Simulation summary

## Sr4LaMn5O15 in P-1
r²SCAN+U results
formation energy per atom: -2.63 eV per atom

## Ba2Ca in R-3m
r2SCAN meta-GGA results
formation energy per atom: 0.01 eV per atom

## Tl3Sc2PuS6 in C2/m
r2SCAN meta-GGA results
formation energy per atom: -1.57 eV per atom

## Sr2PdAu3Sb4 in P-4m2
r²SCAN+rVV10 results
formation energy per atom: -0.62 eV per atom

## CuZnTi(PO4)3 in R3c
r2SCAN meta-GGA results
formation energy per atom: -2.20 eV per atom

## LaSe2F in C2/m
r2SCAN meta-GGA results
formation energy per atom: -2.45 eV per atom

## RaIr4S8 in C2/m
r2SCAN meta-GGA results
formation energy per atom: -0.82 eV per atom

## ScCu2Al2 in I4/mmm
r2SCAN meta-GGA results
formation energy per atom: -0.35 eV per atom

## LiIr5Be6 in Immm
r2SCAN meta-GGA results
formation energy per atom: -0.55 eV per atom

## Ni3Zn2Ga in P4/mmm
r2SCAN meta-GGA results
formation energy per atom: -0.30 eV per atom

## LaFe4Si4 in I4/m
r2SCAN meta-GGA results
formation energy per atom: -0.34 eV per atom

## Sc2MgSn3 in C2/c
r2SCAN meta-GGA results
formation energy per atom: -0.47 eV per atom

## La4AsPSe2 in P2/m
r²SCAN+rVV10 results
formation energy per atom: -2.12 eV per atom

## Cm5O4(SeO3)2Cl3 in C2/m
r2SCAN meta-GGA results
formation energy per atom: -2.67 eV per atom

## MgInAlF6 in P312
r2SCAN meta-GGA results
formation energy per atom: -3.37 eV per atom

## C4H14Cl2N2 in P21/c
r²SCAN+rVV10 results
formation energy per atom: -0.41 eV per atom

## BaYbCo4O7 in Cc
r²SCAN+U results
formation energy per atom: -1.97 eV per atom

## FeTeSe in P2/m
r2SCAN meta-GGA results
formation energy per atom: -0.16 eV per atom

## mercury(II) hydroxide nitrate in P21/c
r²SCAN+rVV10 results
formation energy per atom: -0.56 eV per atom

## Tl6SBr4 in P4/mnc
r²SCAN+rVV10 results
formation energy per atom: -0.82 eV per atom
expt.: formation enthalpy -791.3 kJ/mol (298 K, EMF)

## FrMgVF6 in Imma
r²SCAN+U results
formation energy per atom: -3.44 eV per atom

## Ba2Mg2MnF10 in C2/m
r²SCAN+U results
formation energy per atom: -3.82 eV per atom

## Li2Tl3InI6 in C2/m
r²SCAN+rVV10 results
formation energy per atom: -0.86 eV per atom

## Tl3I2Br in Immm
r²SCAN+rVV10 results
formation energy per atom: -0.77 eV per atom